Within DD-RSH-CAM, a scandium-on-silicon substitution (ScSi) in 3C-SiC [No. 216] (remark: this method missed its lab check on levels) is found to have a zero phonon line (electron capture at charge 0) of 1.72 eV, a relaxation energy (electron capture at charge 0) of 0.50 eV, a mean phonon energy (electron capture at charge 0) of 77 meV, a lower bound on the Huang Rhys factor (electron capture at charge 0) of 6.5, a classical barrier to nonradiative capture (electron capture at charge 0) of 0.74 eV and an emission peak if radiative (electron capture at charge 0) of 1.22 eV.